DFT results

Cd3ZnS4 [I-42m] / HSE06+D3 / calculated least direct gap 2.42 eV / density 4.78 g/cm³ / energy above competing phases 6 meV/atom